{"compound": "gaseous SiBr3", "system": "name: tribromosilyl radical", "method": "ωB97M-V without VV10//ωB97X-D3(BJ)", "remark": "not checked against measurements", "mean static electronic polarizability [Å³]": 14.0}